Calculated properties

[PBE0] w-AlN, complex of aluminum-site scandium and aluminum-site silicon: trap level Et − Ev (+1/0) = 5.50 eV, trap level Et − Ev (0/−1) = 5.70 eV
[r2SCAN+rVV10 with HSE06 band edges] ZrGeTe4 (Cmc21), interstitial H: trap level Et − Ev (+1/−1) = 0.22 eV, trap depth Ec − Et (+1/−1) = 0.53 eV
[HSE06] SbP5O14 (Pnma), interstitial Li (remark: further charges may be stable): trap level Et − Ev (+1/0) = 5.10 eV, trap depth Ec − Et (+1/0) = 1.23 eV
[r2SCAN with HSE06 band edges] ZnCu₂SiTeS₃ (Cm), tellurium-site fluorine (remark: further charges may be stable): trap level Et − Ev (+1/−1) = 1.43 eV, trap depth Ec − Et (+1/−1) = 0.41 eV
[HSE06] Bi₆MgO₁₆S₂ (C2), oxygen self-interstitial: trap level Et − Ev (+2/+1) = 0.49 eV, trap depth Ec − Et (+2/+1) = 3.81 eV, trap level Et − Ev (+1/0) = 0.70 eV, trap depth Ec − Et (+1/0) = 3.60 eV, trap level Et − Ev (0/−2) = 2.06 eV, trap depth Ec − Et (0/−2) = 2.25 eV
[r2SCAN] monoclinic ZrO₂, complex of oxygen-site chlorine and zirconium-site hafnium: trap level Et − Ev (+1/0) = 4.05 eV
[HSE06] In₃AgP₂Se₂ (P-4m2), indium on the silver site (remark: further charges may be stable): trap level Et − Ev (+2/+1) = 0.90 eV, trap depth Ec − Et (+2/+1) = 0.04 eV, trap level Et − Ev (+1/0) = 0.93 eV, trap depth Ec − Et (+1/0) = 0.01 eV
[r2SCAN+rVV10 with HSE06 band edges] Ag2MgSiTe4 (I-42m), Mg vacancy (remark: further charges may be stable): trap level Et − Ev (0/−1) = 0.10 eV, trap depth Ec − Et (0/−1) = 1.32 eV, trap level Et − Ev (−1/−2) = 0.42 eV, trap depth Ec − Et (−1/−2) = 1.00 eV
[HSE06] WSeS (P-3m1), selenium-site fluorine: trap level Et − Ev (+1/0) = 0.50 eV, trap depth Ec − Et (+1/0) = 0.89 eV
[HSE06] scheelite-type ZrGeO₄, oxygen self-interstitial (remark: further charges may be stable): trap level Et − Ev (+2/0) = 0.97 eV, trap depth Ec − Et (+2/0) = 4.80 eV, trap level Et − Ev (0/−2) = 2.95 eV, trap depth Ec − Et (0/−2) = 2.83 eV
[r2SCAN with HSE06 band edges] Ba3NF3 (P21/m), Eu on Ba's site, site 2e at 0.08 0.25 0.37: trap level Et − Ev (+2/+1) = 0.31 eV, trap depth Ec − Et (+2/+1) = 1.96 eV, trap level Et − Ev (+1/0) = 1.34 eV, trap depth Ec − Et (+1/0) = 0.94 eV
[r2SCAN+rVV10 with HSE06 band edges] Ge₃Sb₂O₉ (P6₃/m), oxygen self-interstitial (remark: further charges may be stable): trap level Et − Ev (−1/−2) = 1.82 eV, trap depth Ec − Et (−1/−2) = 2.65 eV
[r2SCAN with HSE06 band edges] Cu₂La₂O₂TeS (P4mm), oxygen-site nitrogen: trap level Et − Ev (0/−1) = 0.03 eV, trap depth Ec − Et (0/−1) = 2.27 eV
[r2SCAN with HSE06 band edges] Be₃ZnRbF₉ (P-6c2), fluorine-site oxygen, 6k site at (0.42, 0.28, 0.25): trap level Et − Ev (+1/0) = 0.90 eV, trap depth Ec − Et (+1/0) = 7.90 eV, trap level Et − Ev (0/−1) = 4.37 eV, trap depth Ec − Et (0/−1) = 4.44 eV
[DD-RSH-CAM] CuNa₂H₃ (Cmce), sodium-site samarium, crystallographic site 8f, atomic coordinates (0, 0.05, 0.15) (remark: 4f levels left out): trap level Et − Ev (+2/+1) = 2.61 eV, trap depth Ec − Et (+2/+1) = 2.18 eV, trap level Et − Ev (+1/0) = 3.51 eV, trap depth Ec − Et (+1/0) = 1.29 eV, trap level Et − Ev (0/−1) = 3.92 eV, trap depth Ec − Et (0/−1) = 0.88 eV
[DD-RSH-CAM] anatase TiO₂, potassium at an interstitial site: trap level Et − Ev (+1/0) = 4.11 eV, trap depth Ec − Et (+1/0) = 0.54 eV
[HSE06] rock-salt BaS (Fm-3m), sulfur-site fluorine: trap level Et − Ev (+1/0) = 3.08 eV, trap depth Ec − Et (+1/0) = 0.04 eV
[r2SCAN with HSE06 band edges] orthorhombic BaF₂, barium-site strontium (remark: further charges may be stable): trap level Et − Ev (+1/0) = 1.77 eV, trap depth Ec − Et (+1/0) = 7.35 eV
[HSE06] SnBe₂GeAs₄ (I-4), arsenic-site carbon: trap level Et − Ev (0/−1) = 0.03 eV, trap depth Ec − Et (0/−1) = 1.28 eV
[r2SCAN with HSE06 band edges] TiCa₄N₄ (P-1), titanium vacancy: trap level Et − Ev (−1/−2) = 1.79 eV, trap depth Ec − Et (−1/−2) = 0.70 eV, trap level Et − Ev (−2/−4) = 2.46 eV, trap depth Ec − Et (−2/−4) = 0.02 eV
[HSE06] romarchite (SnO), complex of tin-site indium and oxygen-site nitrogen: trap level Et − Ev (0/−1) = 0.25 eV, trap depth Ec − Et (0/−1) = 0.36 eV, trap level Et − Ev (−1/−2) = 0.44 eV, trap depth Ec − Et (−1/−2) = 0.18 eV
[HSE06] YSi₃N₅ (P2₁2₁2₁), yttrium-site magnesium (remark: further charges may be stable): trap level Et − Ev (0/−1) = 1.01 eV, trap depth Ec − Et (0/−1) = 4.14 eV
[HSE06] PtAs₂ (Pa-3), arsenic-site carbon: trap level Et − Ev (0/−1) = 0.00 eV, trap depth Ec − Et (0/−1) = 0.61 eV
[HSE06] TbSF (P4/nmm), terbium-site zirconium (remark: further charges may be stable; 4f levels left out): trap level Et − Ev (+1/0) = 2.15 eV, trap depth Ec − Et (+1/0) = 0.02 eV
[DD-RSH-CAM] Al₇YN₈ (Cm), nitrogen vacancy, site 2a: 0.7 0 0.01 (remark: further charges may be stable): trap level Et − Ev (0/−1) = 4.68 eV, trap depth Ec − Et (0/−1) = 0.55 eV
[HSE06] X2-Y₂SiO₅, oxygen-site chlorine, crystallographic site 8f, atomic coordinates (0.09, 0.5, 0.14): trap level Et − Ev (+1/−1) = 4.70 eV, trap depth Ec − Et (+1/−1) = 1.80 eV
[HSE06] BeSeO₃·H₂O (P2₁2₁2₁), oxygen self-interstitial (remark: further charges may be stable): trap level Et − Ev (0/−2) = 4.15 eV, trap depth Ec − Et (0/−2) = 2.43 eV
[r2SCAN+rVV10 with HSE06 band edges] InLiK₂As₂ (Cmce), indium-site magnesium: trap level Et − Ev (0/−1) = 0.07 eV, trap depth Ec − Et (0/−1) = 1.35 eV
[DD-RSH-CAM] Y3IrO6 (R-3), interstitial H: trap level Et − Ev (+1/−1) = 2.73 eV, trap depth Ec − Et (+1/−1) = 2.56 eV
[DD-RSH-CAM] MgZnSe2 (Pna21), Al on Mg's site (remark: further charges may be stable): trap level Et − Ev (+1/−1) = 3.85 eV, trap depth Ec − Et (+1/−1) = 0.07 eV
[r2SCAN with HSE06 band edges] ordered Hf₀.₇₅Ti₀.₂₅O₂ (I-42m), oxygen-site nitrogen, atomic position 8i: 0.22, 0.22, 0.41 (remark: further charges may be stable): trap level Et − Ev (+3/+1) = 1.73 eV, trap depth Ec − Et (+3/+1) = 3.42 eV, trap level Et − Ev (+1/−1) = 2.09 eV, trap depth Ec − Et (+1/−1) = 3.07 eV
[HSE06] tetragonal BaTiO3 (P4mm), La on Ba's site (remark: further charges may be stable; By its imaginary polar vibration the perfect crystal would distort at 0 K, and these numbers are for the undistorted form): trap level Et − Ev (+1/0) = 3.35 eV, trap depth Ec − Et (+1/0) = 0.00 eV